Simulation summary

the •Ga≡N3 defect near the interface of SiO2 on polar-face GaN (0.7 Å into the GaN from interface 1, the Ga face, (0001), of GaN against SiO2, total charge 0, reaction: Ga• + NH3 → Ga-NH2 + H) was studied in RPBE (remark: one path at one site in one model; the released atom ends up bonded, not free; not checked against measurements), where its formation energy of the initial state from the neutral dangling bond and gas-phase NH3 equals 0.14 eV, its saddle-point energy relative to the neutral dangling bond and NH3 at infinite separation equals 1.44 eV and its final-state energy on the reaction path, measured from the unreacted neutral dangling bond and isolated NH3 equals 1.41 eV.

a threefold-coordinated Si with two C and one N neighbours and an unpaired dangling bond, near the nitrided SiO₂/4H-SiC(11-20) interface (0.6 Å into the 4H-SiC from interface 1, total charge 0, reaction: Si• + NH3 → Si-NH2 + H) was studied in HISS (remark: one path at one site in one model; the bonds that change differ from those named; not checked against measurements), where its formation energy of the initial state from the neutral dangling bond and gas-phase NH3 equals -0.43 eV, its saddle-point energy relative to the neutral dangling bond and NH3 at infinite separation equals 0.97 eV and its final-state energy on the reaction path, measured from the unreacted neutral dangling bond and isolated NH3 equals 0.50 eV.

A Si dangling bond (backed by three Si, a centre of the Pb family) near the interface of SiO2 on Si(110) (0.9 Å into the Si from interface 1, total charge 0, reaction: Si• + NH3 → Si-NH2 + H) was studied in r2SCAN+rVV10 (remark: one path at one site in one model; the released atom ends up bonded, not free; an end point may not be fully relaxed; the path dips below its start; not checked against measurements), where its formation energy of the initial state from the neutral dangling bond and gas-phase NH3 equals -0.10 eV.

Within LC-ωPBE, a Si dangling bond with three Si back-bonds near the SiO2/Si0.75Ge0.25(001) interface, the Si0.75Ge0.25 strained to Si (0.8 Å into the Si0.75Ge0.25 from interface 2, total charge 0, reaction: Si• + NH3 → Si-NH2 + H) (remark: one path at one site in one model; the bonds that change differ from those named; the released atom ends up bonded, not free; not checked against measurements) is found to have a formation energy of the initial state from the neutral dangling bond and gas-phase NH3 of -0.01 eV and a saddle-point energy relative to the neutral dangling bond and NH3 at infinite separation of 1.64 eV.

a Si dangling bond (backed by three Si) near the interface of HfO2 on Si(001) (0.7 Å into the Si from interface 2, the lower (001) face of Si against HfO2, total charge 0, reaction: Si• + NH3 → Si-NH2 + H) was studied in HISS (remark: one path at one site in one model; the released atom ends up bonded, not free; not checked against measurements), where its formation energy of the initial state from the neutral dangling bond and gas-phase NH3 equals -0.61 eV and its final-state energy on the reaction path, measured from the unreacted neutral dangling bond and isolated NH3 equals -0.67 eV.

a silicon dangling bond back-bonded to one silicon and two germanium atoms near the interface of HfO2/SiO2 on Si0.75Ge0.25(001) biaxially strained to match silicon (0.6 Å into the Si0.75Ge0.25 from interface 4, the lower (001) face of Si0.75Ge0.25 against SiO2, total charge 0, reaction: Si• + NH3 → Si-NH2 + H) was studied in hybrid DFT (HSE06) (remark: one path at one site in one model; the bonds that change differ from those named; the released atom ends up bonded, not free; not checked against measurements), where its formation energy of the initial state from the neutral dangling bond and gas-phase NH3 equals 0.18 eV, its saddle-point energy relative to the neutral dangling bond and NH3 at infinite separation equals 1.55 eV and its final-state energy on the reaction path, measured from the unreacted neutral dangling bond and isolated NH3 equals 1.04 eV.

Within DFT (r2SCAN), an As dangling bond (backed by one As, one Ga and one In) near the interface of Al2O3 on As-terminated In0.5Ga0.5As(001) (1.4 Å into the In0.5Ga0.5As from interface 2, the lower As-terminated (001) face of In0.5Ga0.5As against Al2O3, total charge 0, reaction: As• + NH3 → As-NH2 + H) (remark: one path at one site in one model; the bonds that change differ from those named; the released atom ends up bonded, not free; not checked against measurements) is found to have a formation energy of the initial state from the neutral dangling bond and gas-phase NH3 of -0.96 eV and a saddle-point energy relative to the neutral dangling bond and NH3 at infinite separation of -0.05 eV.